First-principles data

Compound, System, Functional, Remark, Thermochemical onset at 0 K [eV]
gas-phase dissociative ionization e⁻ + MoCpH2 → MoCpH + H⁺ + 2 e⁻, -, r²SCAN-D4//ωB97X-D3(BJ), not checked against measurements; a ground state's spin is unsure, 16.43
the gas-phase ion-pair formation e⁻ + SeCl(SMe) → Se(SMe)⁺ + Cl⁻ + e⁻, -, CCSD(T)//ωB97X-D3(BJ), not checked against measurements; spin-contaminated, 7.25
the gas-phase dissociative ionization e⁻ + Hf(NMe2)(OH)3 → Hf(OH)3 + NMe2⁺ + 2 e⁻, -, PBE0-D3(BJ)//ωB97X-D3(BJ), "not checked against measurements; a ground state's spin is unsure; the ion is taken intact, though it has a lower isomer", 12.50
WF3⁻ + OH channel of dissociative attachment to WF3(OH) in the gas phase, -, ωB97M-V//ωB97X-D3(BJ), not checked against measurements, 3.37
gas-phase dissociative ionization e⁻ + tBuSH → StBu⁺ (rearranged) + H + 2 e⁻, parent molecule: tert-butanethiol, PBE0-D3(BJ)//ωB97X-D3(BJ), not checked against measurements, 9.90
the gas-phase dissociative electron attachment e⁻ + MoCl3(PMe3)2 → MoCl3(PMe3)⁻ + PMe3, -, B2GP-PLYP-D3(BJ)//ωB97X-D3(BJ), not checked against measurements, -0.44
gas-phase dissociative electron attachment e⁻ + SiEt4 → SiEt3 + C2H5⁻, -, B2GP-PLYP-D3(BJ)//ωB97X-D3(BJ), not checked against measurements, 4.02
the gas-phase dissociative electron attachment e⁻ + InMe2(NHMe) → InMe(NHMe) + CH3⁻, -, ωB97M-V//ωB97X-D3(BJ), not checked against measurements, 2.71
gas-phase dissociative ionization e⁻ + TaMeCl → TaCl + CH3⁺ + 2 e⁻, -, B2GP-PLYP-D3(BJ)//ωB97X-D3(BJ), "not checked against measurements; includes a large, rough spin-orbit shift; a ground state's spin is unsure; spin-contaminated", 12.78
reaction TiF(NH3)(g) + e⁻ → Ti(NH3)(g) + F⁻(g), -, B2GP-PLYP-D3(BJ)//ωB97X-D3(BJ), not checked against measurements; a ground state's spin is unsure, 2.69
gas-phase dissociative electron attachment e⁻ + PdH(acac) → Pd(acac)⁻ + H, acac: acetylacetonato, PBE0-D3(BJ)//ωB97X-D3(BJ), not checked against measurements, 1.46
gas-phase dissociative electron attachment e⁻ + SiMe(vinyl) → SiMe⁻ + C2H3, -, r²SCAN-D4//ωB97X-D3(BJ), not checked against measurements, 2.39
gas-phase ion-pair process e⁻ + Pd(OAc)2 → Pd(OAc)⁺ + OAc⁻ + e⁻, -, ωB97M-V//ωB97X-D3(BJ), not checked against measurements, 8.78
the gas-phase dissociative ionization e⁻ + Sn(allyl)Cl3 → SnCl3 + allyl⁺ + 2 e⁻, -, B2GP-PLYP-D3(BJ)//ωB97X-D3(BJ), not checked against measurements, 10.25
TiCl3⁻ + I dissociation channel of electron attachment to an isolated TiCl3I molecule, -, PBE0-D3(BJ)//ωB97X-D3(BJ), not checked against measurements, 0.34
reaction FeOF(g) + e⁻ → FeF(g) + O⁻(g), -, r²SCAN-D4//ωB97X-D3(BJ), not checked against measurements; a ground state's spin is unsure, 3.41
dissociative electron attachment to gas-phase PbBr producing Pb⁻ and Br, -, PBE0-D3(BJ)//ωB97X-D3(BJ), not checked against measurements, 2.33
"dissociative ionization of gaseous VH4 by electron impact to give rearranged VH3⁺, neutral H and 2 outgoing electrons", -, PBE0-D3(BJ)//ωB97X-D3(BJ), not checked against measurements, 8.41
RuBr4⁻ + O dissociation channel of electron attachment to an isolated RuOBr4 molecule, -, CCSD(T)//ωB97X-D3(BJ), not checked against measurements; a large triples correction; a ground state's spin is unsure, -0.42
gas-phase ion-pair formation e⁻ + Ti(OiPr) → Ti⁺ + OiPr⁻ + e⁻, -, PBE0-D3(BJ)//ωB97X-D3(BJ), not checked against measurements; a ground state's spin is unsure, 8.99
the gas-phase dissociative ionization e⁻ + PH(NHMe)2 → P(NHMe)2⁺ + H + 2 e⁻, -, PBE0-D3(BJ)//ωB97X-D3(BJ), not checked against measurements, 8.77
ion-pair production in the gas phase (e + ZrHCl → ZrH⁺ + Cl⁻ + e), -, CCSD(T)//ωB97X-D3(BJ), not checked against measurements, 8.34
reaction AsF2Br(g) + e⁻ → AsFBr(g) + F⁻(g), -, CCSD(T)//ωB97X-D3(BJ), not checked against measurements, 1.39
reaction CHF2I(g) + e⁻ → CHFI⁺(g) + F(g) + 2e⁻, -, B2GP-PLYP-D3(BJ)//ωB97X-D3(BJ), this method's mean absolute error is over its lab check's limit, 12.93
gas-phase dissociative electron attachment e⁻ + Si(nBu)F3 → Si(nBu)F2 + F⁻, -, B2GP-PLYP-D3(BJ)//ωB97X-D3(BJ), not checked against measurements, 3.64
gas-phase dissociative electron attachment e⁻ + Ru(Me-amd)2(CO)2 → Ru(Me-amd)(CO)2⁻ + Me-amd, "Me-amd: N,N'-dimethylacetamidinato", B2GP-PLYP-D3(BJ)//ωB97X-D3(BJ), not checked against measurements, 1.16
the gas-phase dissociative ionization e⁻ + HfF4(thf) → HfF3(thf)⁺ + F + 2 e⁻, thf: tetrahydrofuran, r²SCAN-D4//ωB97X-D3(BJ), not checked against measurements, 12.34
the gas-phase dissociative electron attachment e⁻ + Nb(NMe2)3 → Nb(NMe2)2 + NMe2⁻, -, r²SCAN-D4//ωB97X-D3(BJ), not checked against measurements, 2.77
the gas-phase dissociative electron attachment e⁻ + MoH → Mo⁻ + H, -, ωB97M-V//ωB97X-D3(BJ), not checked against measurements, 1.75
reaction NbO2Cl(g) + e⁻ → NbO2⁺(g) + Cl(g) + 2e⁻, -, r²SCAN-D4//ωB97X-D3(BJ), not checked against measurements, 12.61
the gas-phase dissociative electron attachment e⁻ + MoClI → MoCl⁻ + I, -, PBE0-D3(BJ)//ωB97X-D3(BJ), not checked against measurements; a ground state's spin is unsure, 1.52
Si(SiCl3)Cl2⁻ + SiCl3 channel of dissociative attachment to Si3Cl8 in the gas phase, parent molecule: octachlorotrisilane, ωB97M-V//ωB97X-D3(BJ), not checked against measurements, 0.02